| compound | space group | case | functional | remark | result |
|---|---|---|---|---|---|
| CdPbSSe₃Sn₂ | Cm | - | DFT-LDA | - | directional harmonic mean hole mass ⟨1/mh*⟩⁻¹ 0.163 m_e |
| Cr3Si-type Mo₃Sn | - | Pb substituting for Sn (Pb_Sn), substitution level 1/8 | r²SCAN+rVV10+SOC | doubtful: it includes the strain energy of another functional's geometry | ΔE_sub 1.5 eV |
| GeMg₂O₆Si | P2₁/c | - | r²SCAN+rVV10 | - | directional harmonic mean hole mass ⟨1/mh*⟩⁻¹ 1.555 m_e |
| LiCoPO4 | C2/c | neutral O vacancy (3-fold site), 42-atom cell | PBEsol+DMFT | - | largest long-lived d-shell local moment in the paramagnetic state 2.892 μB; maximum instantaneous local moment of a d shell 2.912 μB |
| ZnO2 | Pa-3 | (001) surface, 7.3 Å film | HSE | - | electron affinity 2.3 eV |
| Ag₂CdSe₄Si | I4̄2m | - | HSE | - | theoretical largest energy gap near the Fermi level 1.383 eV; theoretical energy of the lowest unoccupied state relative to the highest occupied state 1.383 eV |
| Bi₂O₆ScY | P1 | - | HSE | - | median optical transition energy 7.529 eV |
| Au₈Cu | I4/mmm | - | HSE | doubtful: it includes the strain energy of another functional's geometry | formation energy from the elements 0.0 eV atom⁻¹ |
| Cd₂Te₃Zn | Cc | (010) slab, film 6.7 angstroms in thickness | r²SCAN | - | valence band maximum below the vacuum level 5.5 eV |
| wolframite-type ScTaO4 | P2/c | Pd substituting for Sc, 1 in 4 | DFT-LDA | - | total spin magnetic moment of the cell 1 μB; highest spin magnetic moment among all atomic sites 0.538 μB |
| In₇Pt₄Rh₂Sn | Pm | - | GGA-PBEsol | - | density of states within about 0.4 eV of the Fermi energy 0.493 states/eV per atom; enthalpy of mixing ΔH_mix from the R3̄m end members RhPt₂Sn₄ and RhPt₂In₄ 6.267 meV/atom |
| AgNb | Pm3̄m | - | WC | - | enthalpy of mixing ΔH_mix with respect to pure Im3̄m niobium and Im3̄m silver 486.9 meV/atom |
| IrNi₃Zr₂ | R3̄m | - | GGA-PBEsol | - | density of states within about 0.4 eV of the Fermi energy 0.982 states/eV per atom |
| Ta₇W₅ | Cmmm | - | SG4 | - | density of states within about 0.4 eV of the Fermi energy 0.823 states/eV per atom |
| FeIrO₄ | I4₁md | neutral Ir vacancy defect (Vac_Ir), 24-atom simulation cell | mBEEF | - | density of states within about 0.4 eV of the Fermi energy 0.382 states/eV per atom; spin polarization near the Fermi level 12.86 %; total spin magnetic moment of the cell 1.151 μB; highest spin magnetic moment among all atomic sites 1.950 μB |
| SrAuSbTe3 | P21/m | Bi substituting for Sb, 1 in 4 | HSE12 | - | theoretical largest energy gap near the Fermi level 1.141 eV; theoretical energy of the lowest unoccupied state relative to the highest occupied state 1.141 eV |
| AlMo₄Nb₅ | P4/mmm | (110) slab, film 6.9 angstroms in thickness | HSE03 | - | theoretical VBM–CBM gap 0.0 eV |
| O₃SiZn | Ibam | Cu substituting for Si (Cu_Si), substitution level 1/8 | r²SCAN | doubtful: it includes the strain energy of another functional's geometry | ΔE_sub 10.1 eV |
| AuBaSbSe₃ | P2₁/m | (010) slab, film 8.1 angstroms in thickness | HSE | - | theoretical VBM–CBM gap 1.8 eV |
| InGaAs2 | Amm2 | (010) surface, 8.2 Å film | GGA-PBEsol | - | density of states within about 0.2 eV of the Fermi energy 0.380 states/eV per atom |
| Ga₃RhTi₂ | P6₃/mmc | Si substituting for Ga (Si_Ga) (11-fold site), substitution level 1/18 | BEEF-vdW | - | density of states within about 0.4 eV of the Fermi energy 0.588 states/eV per atom |
| C₈GeMg₈N₁₅ | C2/m | widely separated impurity pair | PET-OMat-S (machine-learned potential) | - | pair interaction energy (negative = attractive) 0.017 eV |
| Ni₃Ta | - | (0001) slab, about 13 Å thick, with iron in place of the outermost nickel | BEEF-vdW | - | magnetic moment 0.4 μB/atom |
| Ga₂SrZn | Cmcm | (001) slab, film 10.1 angstroms in thickness | r²SCAN | - | avg. NN distance rNN 2.751 Å; distance between the top and bottom atomic planes of the slab 9.178 Å; minimum atomic pair distance r_min 2.550 Å |